First-principles data

Crystal, Space group, System, Theory, Remark, Result
InGaZnO4 in the amorphous state, -, "O atom (bonded to 1 Ga and 3 Zn; 3.32 Å from the defect) at an O vacancy (charge +2; the missing O was bonded to 1 In, 2 Ga and 1 Zn; nearest metals In at 2.3 Å, Zn at 2.3 Å, Ga at 2.4 Å, Ga at 2.7 Å and Ga at 2.9 Å)", LAK on r2SCAN geometries, such values missed their lab check; a learned potential made the glass; includes a lasting rearrangement of the glass, C_Q(¹⁷O) -3.66 MHz
MoCp2(NH) adsorbed on Mo/N-terminated β-Mo2N(001), -, -, optB88-vdW//rev-vdW-DF2, "the same calculation in rev-vdW-DF2 missed its lab check; the program warned about an electronic state; some starts fell apart, so it may be short-lived", "formation energy (reference phases: Mo(s), CH4(g), NH3(g), H2(g)) 8.41 eV"
diamond cubic Si, Fd-3m, "Er on Si's site, charge +1, Er relaxed off the site", r2SCAN, "rough, as its electronic state depends on the k-points", Er displacement from the ideal lattice site 0.84 Å
Zr5Te4, "I4/m, No. 87", after r2SCAN structural relaxation, HSE06, -, "ρ₀λ product along a (constant mean free path approximation) 24.5 ×10⁻¹⁶ Ω m²; (ρ₀λ)_c, constant mean free path 26.1 ×10⁻¹⁶ Ω m²; ratio λ/⟨σ⟩ of mean free path to direction-averaged conductivity (constant λ) 25.0 ×10⁻¹⁶ Ω m²"
a-InGaZnO (In:Ga:Zn = 1:1:4), -, "O atom (bonded to 1 Ga and 3 Zn; 3.27 Å from the defect) at an O vacancy (charge 0; the missing O was bonded to 4 Zn; nearest metals Zn at 1.7 Å, Zn at 1.8 Å, Zn at 2.0 Å, Zn at 2.1 Å and Zn at 2.8 Å)", r2SCAN, such values missed their lab check; a learned potential made the glass, C_Q(¹⁷O) 2.52 MHz; quadrupole asymmetry parameter η 0.23
monoclinic HfO2, P21/c, "Si on Hf's site next to interstitial H, charge -1, C1 symmetry, local vibrational mode: the 2nd highest of 6, a bend or wag of H across its bond to Si", PBEsol at r2SCAN's lattice, -, vibrational frequency in the harmonic approximation 934 cm⁻¹
Si dangling bond (backed by two Si and one O) near the interface of SiO2 on Si(001) (model 3), -, "0.7 Å into the Si from interface 2, total charge 0, reaction: Si-H → bare Si + H in a nearby bond", r2SCAN, one path at one site in one model; the same calculation in HSE06 missed its lab check, activation barrier in the forward direction 2.87 eV; reverse barrier 0.74 eV; reaction energy 2.13 eV
V_O near the Al2O3/GaN(0001) interface, -, "3.1 Å into amorphous Al2O3 from interface 1 (Ga face, (0001), of GaN), site bonded to 3 Al, EF at the GaN VBM, relative to O2 molecules", HISS, one site in one model; not converged with the cell's size; a lower structure may be missing; not checked against measurements, E_f (q = +2) 0.27 eV
β-Si3N4(0001) with 6.0 NH2 and 6.0 NH per nm², -, "surface N atom (bonded to 2 H and Si, and to Hf of the adsorbate; 0.2 Å above the adsorbate-free surface's top heavy atom) beside the adsorbed product of the step N-H* + HfCp(NMe2)3 → N-Hf(NMe2)3* + CpH, coverage 0.67 per nm²", PBEsol ΔSCF on r2SCAN+rVV10 geometries, "its lab check passed, but had no case like this; the product may have lower forms", "EB(N 1s) (adsorbate-free surface E_vac = 0, calibrated to one experimental line) 402.57 eV; N 1s binding energy shift relative to the substrate peak 2.02 eV"
the gas-phase dissociation SnF4(thf) → SnF4 + THF, -, thf: tetrahydrofuran, B2GP-PLYP-D3(BJ)//ωB97X-D3(BJ), not checked against measurements, bond cleavage energy at 0 K 1.10 eV
OH-covered amorphous SiO2 (4.1 nm⁻²), -, "etch step (*O)3Si(OH) + HF(g) → (*O)3SiF + H2O(g) (HF replacing OH, with a neighbouring group of the surface as the proton's relay), initial first coordination shell of one Si: four O neighbors at 1.59, 1.61, 1.64, 1.65 Å, in-plane cell area 1.45 nm²", r2SCAN+rVV10, "this method missed its lab check on barriers; one patch of a glass that a learned potential made; one site of one small amorphous model; the surface is metastable, as it has a lower form", "barrier height measured from the adsorbed state 0.69 eV; relative energy of the transition state, with the separated reactants as zero -0.09 eV; reverse barrier from an intermediate 0.44 eV"
amorphous Ga-Zn oxide (Ga:Zn = 1:2), -, "O atom (neighbours Ga at 1.85 Å (which has 3 O), Ga at 1.92 Å (4 O), Ga at 1.94 Å (4 O); 2.56 Å from the defect) at an O vacancy (charge +1; the missing O was bonded to 1 Ga and 2 Zn; nearest metals Zn at 1.6 Å, Ga at 1.8 Å, Zn at 2.4 Å, Ga at 3.2 Å and Zn at 3.4 Å)", LAK on r2SCAN geometries, not checked against measurements; a learned potential made the glass; this form is never the stable one in HSE06, ¹⁷O Fermi contact term -50.3 MHz; principal ¹⁷O hyperfine coupling constant of smallest magnitude -39.3 MHz; ¹⁷O hyperfine coupling Ayy (intermediate-magnitude principal value) -39.7 MHz; ¹⁷O hyperfine coupling Azz (largest-magnitude principal value) -71.8 MHz
bare tungsten(110), -, "reaction Hf(NEtMe)4 → C12H31HfN4* + H* (by C-H scission; Hf(NEtMe)4 = tetrakis(ethylmethylamido)hafnium) at a full inhibitor layer of (dimethylamino)trimethylsilane (bound by SiMe3(NMe2) → SiC5H14N* + ½ H2; 2.0 per nm²), 1.48 nm² periodic slab, gas held at 10 Pa", transition-state theory on r2SCAN+rVV10, "not checked against measurements; the inhibitors move aside, over an unknown barrier; with estimated vibrations", Arrhenius Ea of the reaction from the adsorbed state at 250 °C 1.15 eV; log10 of the first-order pre-exponential factor for reaction of the adsorbed species in s⁻¹ at 250 °C 9.4; log10 of the rate constant from the adsorbed state in s⁻¹ at 250 °C -1.7; log10(k_−1/s⁻¹) for the reverse step at 250 °C 1.1; log10 of the reaction probability per surface collision at 250 °C -15.7
Ru(10-15)-adsorbed SiH3N(C(CH3)(NCH3))(CH3), -, -, RPBE//rev-vdW-DF2, the same calculation in rev-vdW-DF2 missed its lab check, "adsorption energy E_ads (negative = bound) -2.49 eV; formation energy referenced to gas-phase CH4, NH3, SiH4 and H2 2.78 eV"
gas-phase ion-pair formation e⁻ + EtCp → C7H8⁺ (SMILES CCC1=CC=C[C]1) + H⁻ + e⁻, -, parent molecule: ethylcyclopentadienyl radical, ωB97M-V//ωB97X-D3(BJ), not checked against measurements; a ground state's spin is unsure, thermodynamic threshold energy at 0 K 12.18 eV
reaction Mo((CH3)3CN)2(N(CH3)2)2* → Mo((CH3)3CN)(N(CH3)2)2* + (CH3)3CN* on Mo(110) precovered with 1.1 (CH3)3CN per nm², -, simulation cell of 1.75 nm² in the surface plane, RPBE//rev-vdW-DF2, "only an estimate, as no saddle converged", "transition-state energy referenced to the vapor-phase reactant 1.18 eV; TS energy shift, covered minus clean surface, gas-referenced 1.40 eV"